Simulation summary

crystal & symmetry & theory & formation energy [eV per atom] \\
\hline
PRhTe & No. 198 & r2SCAN & -0.58 \\
AuGa2Ge7Ir8Ta9 & No. 44 & r2SCAN & -0.62 \\